MgCd3HgS5 in R3m; PBEsol; elastic constant C13: 42.84 GPa; elastic constant C33: 93.76 GPa; elastic constant C44: 15.04 GPa; Poisson's ratio (Hill average): 0.369; longitudinal speed of sound in a polycrystal: 4.115 km/s; transverse speed of sound in a polycrystal: 1.874 km/s
MnSnF6 in P-1; r2SCAN (remark: not the ground state); net moment: 0.62 μB per atom
Sc3CoNiZn in I4/mmm; r2SCAN (remark: doubtful: the cells may be in different spin or electronic states, so their differences needn't come from the stated change); density of states within about 0.4 eV of the Fermi level: 0.629 states/eV per atom; highest zone-centre vibration of the computed cell: 278.3 cm⁻¹; energy of mixing from Sc3Co2Zn and Sc3Ni2Zn in the P4/mmm structure: 40.96 meV/atom
Ti3TaO in Pm-3m; vdW-DF-cx; density of states within about 0.2 eV of the Fermi level: 0.769 states/eV per atom; shear modulus (Hill average): 72.01 GPa; Young's modulus (Hill average): 191.0 GPa; elastic constant C11: 239.6 GPa; elastic constant C12: 154.4 GPa; elastic constant C44: 102.4 GPa